optB88-vdW//r2SCAN+rVV10 run on bare Cu(111), reaction [C6H6N]* + TiBr4 → Br* + [C6H6N]TiBr3 at a full inhibitor layer of aniline (bound by aniline → C6H6N* + ½ H2; 5.4 per nm²), less one molecule per cell,, 1.48 nm² cell (remark: not checked against measurements) finished: reaction energy (from the separated reactants to the separated products) = -0.59 eV
r2SCAN+rVV10 run on Si(100)-(2×1), with one H on each dimer atom, carrying the product of Ru(PhEt)(Et-chd) → Ru(PhEt)* + Et-chd, H2 adsorbed, slab cell with a surface area of 1.18 nm² (remark: the precursor's own reaction is doubtful) finished: change in the cell's dipole moment on adsorption (positive if its positive end points outward) = -0.01 e Å, zero-point correction to the adsorption energy = 0.04 eV, harmonic entropy of adsorption (250 °C, 1 bar) = -67 J/(mol K)
r2SCAN+rVV10 run on 4H-SiC(0001), with one OH on each top Si atom, reaction O-H* + Mo(PhEt)2 → O-Mo(PhEt)(PhEt·H)* (Mo(PhEt)2 = bis(ethylbenzene)molybdenum), 0.98 nm² cell (remark: this method missed its lab check on barriers; a lower path may exist; an electron probably moves on adsorption; crowded by its periodic images; on the hexagonally stacked one of this polytype's two terraces) finished: activation barrier (from the adsorbed state) = 2.42 eV
RPBE//r2SCAN+rVV10 run on TiN(111) with F adsorbed at full coverage in the would-be N positions of the next layer, reaction Ru(dmbd)(CO)3 → Ru(dmbd)(CO)2* + CO (Ru(dmbd)(CO)3 = tricarbonyl(2,3-dimethylbutadiene)ruthenium), slab cell with a surface area of 0.93 nm² (remark: r2SCAN+rVV10 missed its lab check on barriers; a higher saddle may lie on the way) finished: activation barrier (from the adsorbed state) = 1.91 eV, transition-state energy (relative to the separated reactants) = 2.20 eV
optB88-vdW//r2SCAN+rVV10 run on hydroxylated hexagonal La2O3(0001), with 10.0 OH per nm², reaction O-H* + MoCl5 → O-MoCl4* + HCl at a full inhibitor layer of butanethiol (bound by BuSH + OH* → C4H9S* + H2O; 5.8 per nm²), less one molecule per cell,, 1.20 nm² cell (remark: not checked against measurements; the slab has a lower form; the surface has many forms, and lower ones may exist) finished: reaction energy (from the separated reactants to the separated products) = -0.57 eV
rev-vdW-DF2//r2SCAN+rVV10 run on bare W(110), H2O adsorbed on a full inhibitor layer of butyl(dimethylamino)dimethylsilane (bound by SiMe2(nBu)(NMe2) → SiC8H20N* + ½ H2; 2.0 per nm²), 1.48 nm² cell (remark: r2SCAN+rVV10 missed its lab check on layers' densities and losses) finished: molecular adsorption energy (negative if bound) = -0.14 eV
HSE06-D3(BJ)//r2SCAN+rVV10 run on amorphous SiO2 with 4.1 OH per nm², Co(CO)3(NO) adsorbed on a full inhibitor layer of (dimethylamino)trimethylsilane (bound by SiMe3(NMe2) + H* → SiC3H9* + C2H7N; 2.8 per nm²), 1.45 nm² cell (remark: not checked against measurements; its electronic state is in doubt; one patch of a glass that a learned potential made; the slab has a lower form) finished: molecular adsorption energy (negative if bound) = -0.48 eV
r2SCAN+rVV10 run on bare Ru(0001), HfCl4 adsorbed on a full inhibitor layer of p-toluidine (bound by toluidine → C7H8N* + ½ H2; 1.9 per nm²), 1.57 nm² cell finished: shortest distance from the molecule's Cl to an inhibitor's H = 2.53 Å, shortest distance from the molecule's Hf to an inhibitor's N = 2.29 Å, height of the precursor's Hf above the undisturbed layer's top heavy atom = 1.5 Å, net Bader charge of the adsorbed molecule = -0.13 e
rev-vdW-DF2//r2SCAN+rVV10 run on a-MoO3 with 4.1 OH/nm² (Mo native oxide model), reaction MoCl5 → MoCl4* + Cl* at a full inhibitor layer of bis(dimethylamino)dimethylsilane (bound by SiMe2(NMe2)2 + H* → SiC4H12N* + C2H7N; 2.0 per nm²), less one molecule per cell,, slab cell with a surface area of 1.46 nm² (remark: not checked against measurements; a surface atom is drawn up, over an unknown barrier; one patch of a glass that a learned potential made; the reference layer relaxed to a lower form) finished: reaction energy (from the separated reactants to the adsorbed products) = -1.15 eV
r2SCAN+rVV10 run on Si0.5Ge0.5(100) with Si–Ge dimers each carrying OH on the Si and H on the Ge, the OH alternating sides along the row, reaction Ge-H* + MoO2Cl2 → Ge-(MoO2Cl2·H)*, slab cell with a surface area of 1.22 nm² (remark: not checked against measurements; one random arrangement of the alloy) finished: reaction energy (from the separated reactants to the adsorbed products) = -0.67 eV
transition-state theory on optB88-vdW//r2SCAN+rVV10 run on a-HfO2 (6.7 OH/nm²), reaction OH* + OctPO3H2 → C8H18O3P* + H2O (with further changes of bonds; OctPO3H2 = octylphosphonic acid), 2.39 nm² supercell, gas pressure 10 Pa (remark: r2SCAN+rVV10 missed its lab check on sticking probabilities; a lower path may exist; no saddle was found; one patch of a glass that a learned potential made; other bonds change too; with estimated vibrations) finished: log10 of the net rate per site in s⁻¹, ignoring competing reactions (150 °C) = 4.3, log10 of the net rate per site in s⁻¹, ignoring competing reactions (250 °C) = 4.2, log10 of the net rate per site in s⁻¹, ignoring competing reactions (350 °C) = 4.2, log10 of the net rate per site in s⁻¹, ignoring competing reactions (450 °C) = 4.1
transition-state theory on rev-vdW-DF2//r2SCAN+rVV10 run on amorphous WO3 surface bearing 4.1 OH groups per square nanometer, a model of the native oxide on W metal, H2 adsorbed on a full inhibitor layer of trimethoxy(propyl)silane (bound by Si(nPr)(OMe)3 + H* → SiC5H13O2* + CH4O; 2.0 per nm²), 1.46 nm² supercell, gas pressure 10 Pa (remark: r2SCAN+rVV10 missed its lab check on layers' densities and losses; one patch of a glass that a learned potential made) finished: log10 of the equilibrium fractional coverage by the intact molecule, ignoring reactions (250 °C) = -7.7
transition-state theory on rev-vdW-DF2//r2SCAN+rVV10 run on clean (0001) facet of Co, bis(ethylcyclopentadienyl)ruthenium adsorbed on a full inhibitor layer of acetic acid (bound by AcOH → C2H3O2* + ½ H2; 6.8 per nm²), less one molecule per cell,, 1.47 nm² supercell, gas pressure 10 Pa (remark: not checked against measurements; with estimated vibrations) finished: log10 of the equilibrium fractional coverage by the intact molecule, ignoring reactions (250 °C) = -9.5
r2SCAN+rVV10 run on bare (001) surface of tetragonal β-Mo2N-type W2N, tetrakis(dimethylamido)hafnium adsorbed, slab cell with a surface area of 1.46 nm² (remark: the slab has a lower form) finished: shortest distance from the molecule's N to the surface's W = 2.17 Å, shortest distance from the molecule's Hf to the surface's W = 3.19 Å, elongation of the molecule's most stretched Hf-N bond on adsorption = 14 %, net Bader charge of the adsorbed molecule = -0.41 e
transition-state theory on rev-vdW-DF2//r2SCAN+rVV10 run on a-Al2O3 (7.2 OH/nm²), reaction O-H* + ZnEt2 → O-ZnEt* + C2H6 (ZnEt2 = diethylzinc) at a full inhibitor layer of (dimethylamino)trimethylsilane (bound by SiMe3(NMe2) + H* → SiC3H9* + C2H7N; 2.7 per nm²), 1.11 nm² supercell, gas pressure 10 Pa (remark: not checked against measurements; one patch of a glass that a learned potential made; the slab has a lower form; with estimated vibrations) finished: Arrhenius activation energy of the reaction from the adsorbed state (250 °C) = 0.67 eV, log10 of the rate constant of the reaction from the adsorbed state in s⁻¹ (250 °C) = 5.6, log10 of the reverse rate constant in s⁻¹ (250 °C) = -1.8, log10 of the reaction probability per collision (250 °C) = -6.5
transition-state theory on rev-vdW-DF2//r2SCAN+rVV10 (no better than guessing on published processes) run on Ru(0001), with a full layer of H in fcc hollows versus amorphous SiO2 with 4.1 OH per nm², initial uptake of MoOCl4 with no inhibitor, precursor at 10 Pa (remark: this method missed its lab check on sticking probabilities; first steps on ideal surfaces, not a film's selectivity; one patch of a glass that a learned potential made; the limits are for a further step that takes 1 s or no time; the slab has a lower form; this approach missed its lab check on selectivity; uptake on H-covered Ru may be too low) finished: lower limit of log10 of the uptake rate on H-covered Ru over that on SiO2 (250 °C) = -13.1, lower limit of log10 of the uptake rate on H-covered Ru over that on SiO2 (400 °C) = -12.6, lower limit of log10 of the uptake rate on H-covered Ru over that on SiO2 (550 °C) = -12.3, upper limit of log10 of the uptake rate on H-covered Ru over that on SiO2 (250 °C) = -1.9, upper limit of log10 of the uptake rate on H-covered Ru over that on SiO2 (400 °C) = -1.2, upper limit of log10 of the uptake rate on H-covered Ru over that on SiO2 (550 °C) = -0.7
transition-state theory on rev-vdW-DF2//r2SCAN+rVV10 run on bare cubic TaN(100), distorted, tetrakis(dimethylamido)hafnium adsorbed on a full inhibitor layer of bis(dimethylamino)dimethylsilane (bound by SiMe2(NMe2)2 → SiC4H12N* + C2H6N*; 1.3 per nm²), 1.54 nm² cell, gas at 10 Pa (remark: not checked against measurements; its electronic state is in doubt; the ideal slab's distortion is peculiar to this cell; with estimated vibrations) finished: log10 of the equilibrium fractional coverage by the intact molecule, ignoring reactions (250 °C) = -9.0
optB88-vdW//r2SCAN+rVV10 run on bare C54-phase TiSi2(001), reaction Hf(MeCp)2Me(OMe) → Hf(MeCp)2Me* + OMe* (Hf(MeCp)2Me(OMe) = methoxo(methyl)bis(methylcyclopentadienyl)hafnium), slab cell with a surface area of 1.57 nm² (remark: not checked against measurements; other bonds change too; the slab has a lower form) finished: reaction energy (from the separated reactants to the adsorbed products, with the surface annealed) = -1.98 eV
transition-state theory on r2SCAN+rVV10 run on β-Si3N4(0001) with 6.0 OH and 6.0 NH per nm², carrying the product of Ru(chd)(CO)3 → Ru(chd)(CO)2* + CO, H2 adsorbed, 1.50 nm² supercell, gas pressure 10 Pa (remark: not checked against measurements; the reference surface relaxed to a lower form; the slab has a lower form) finished: log10 of the equilibrium fractional coverage by the intact molecule, ignoring reactions (250 °C) = -7.9
transition-state theory on optB88-vdW//r2SCAN+rVV10 run on bare Pt(111), MoO2Cl2 adsorbed on a full inhibitor layer of butanal (bound by butanal → C4H7O* + ½ H2; 5.4 per nm²), 1.67 nm² cell, gas at 10 Pa (remark: not checked against measurements; the reference layer relaxed to a lower form; with estimated vibrations) finished: log10 of the equilibrium fractional coverage by the intact molecule, ignoring reactions (400 °C) = -9.7
transition-state theory on HSE06-D3(BJ)//r2SCAN+rVV10 (no better than guessing on published processes) run on Si(100)-(2×1), with one Cl on each dimer atom versus amorphous SiO2 with 4.1 OH per nm², initial uptake of SnCl4 with no inhibitor, precursor at 10 Pa (remark: r2SCAN+rVV10 missed its lab check on sticking probabilities; first steps on ideal surfaces, not a film's selectivity; one patch of a glass that a learned potential made; the limits are for a further step that takes 1 s or no time; the slab has a lower form; this approach missed its lab check on selectivity; uptake on Cl-terminated Si is rough; uptake on SiO2 may be too low) finished: lower limit of log10 of the uptake rate on Cl-terminated Si over that on SiO2 (250 °C) = -22.7, lower limit of log10 of the uptake rate on Cl-terminated Si over that on SiO2 (400 °C) = -20.4, lower limit of log10 of the uptake rate on Cl-terminated Si over that on SiO2 (550 °C) = -18.9, upper limit of log10 of the uptake rate on Cl-terminated Si over that on SiO2 (250 °C) = -16.4, upper limit of log10 of the uptake rate on Cl-terminated Si over that on SiO2 (400 °C) = -12.5, upper limit of log10 of the uptake rate on Cl-terminated Si over that on SiO2 (550 °C) = -10.0
transition-state theory on r2SCAN+rVV10 run on clean (110) facet of Mo, MoCl5 adsorbed on a full inhibitor layer of hexanethiol (bound by HexSH → C6H13S* + ½ H2; 5.9 per nm²), slab cell with a surface area of 1.54 nm² (remark: not checked against measurements; each molecule is taken to wait as the bound ion; the adsorbed precursor is ionized, so this holds only at about one per cell; with estimated vibrations) finished: Arrhenius activation energy of molecular desorption (400 °C) = 1.32 eV, log10 of the prefactor of molecular desorption in s⁻¹ (400 °C) = 16.8, log10 of the rate constant of molecular desorption in s⁻¹ (250 °C) = 4.1, log10 of the rate constant of molecular desorption in s⁻¹ (400 °C) = 7.0, log10 of the rate constant of molecular desorption in s⁻¹ (550 °C) = 8.8
HSE06-D3(BJ)//r2SCAN+rVV10 run on hydroxylated ZrO2(-111) in the monoclinic phase, with 4.5 bridging OH/nm², reaction O-H* + Ru(EtCp)(dmpd) → O-Ru(EtCp)* + Hdmpd (Ru(EtCp)(dmpd) = (2,4-dimethylpentadienyl)(ethylcyclopentadienyl)ruthenium), slab cell with a surface area of 1.33 nm² (remark: not checked against measurements) finished: reaction energy (from the separated reactants to the adsorbed products) = -0.54 eV, reaction energy (from the separated reactants to the separated products) = 0.18 eV, desorption energy of the gaseous product = 0.72 eV
rev-vdW-DF2//r2SCAN+rVV10 run on disordered RuO2 layer on Ru(0001), with 3.8 OH per nm² (a model of ruthenium's native oxide), bis(ethylcyclopentadienyl)ruthenium adsorbed, 1.57 nm² cell (remark: not checked against measurements; its electronic state is in doubt; one patch of a glass that a learned potential made) finished: molecular adsorption energy (negative if bound) = -1.03 eV
transition-state theory on r2SCAN+rVV10 run on bare NiAl(110), bis(ethylcyclopentadienyl)ruthenium adsorbed on a full inhibitor layer of butanethiol (bound by BuSH → C4H9S* + ½ H2; 6.5 per nm²), 0.92 nm² cell, gas at 10 Pa (remark: not checked against measurements; crowded by its periodic images; with estimated vibrations) finished: log10 of the equilibrium fractional coverage by the intact molecule, ignoring reactions (250 °C) = -9.0